Calculated properties

Task: estimate the GGA-PBEsol result for the PdAsO₄(110) surface [I4₁md] (6.9 Å thick layer).
Answer: density of electronic states g(E) within roughly 0.2 eV on either side of the Fermi level 0.341 states/eV per atom